Simulation summary

formula, space group, system, method, result
Ca2LaCP, P4mm, +0.75% biaxial strain in the (001) plane, DFT-r2SCAN, volume 25.8 Å³ per atom
Al4Co6TiTa, "Pmm2, no. 25", -, DFT-r2SCAN, net magnetic moment 0.28 μB per atom
Al6ScInN8, R-3m, -1% biaxial strain in the (0001) plane, PET-OMAD-S+D3(BJ) (machine-learned potential), volume 8.8 Å³ per atom
Mg2SSe, "P3m1, no. 156", under an applied pressure of 4 GPa, DFT-PBE, theoretical band gap 3.07 eV